First-principles data

At the r2SCAN level, Pd on Cu's site in amorphous Cu50Zr50 (mean over sites) (remark: a learned potential made the glass) shows a magnetic moment of Pd of 0 μ_B and a shortest interatomic distance from Pd of 2.57 angstrom.